Calculated properties

| Crystal | Space group | Theory | Volume [Å³/atom] |
|---|---|---|---|
| monoclinic AgPtAu$_2$Al$_4$ | #4 | r²SCAN | 16.8 |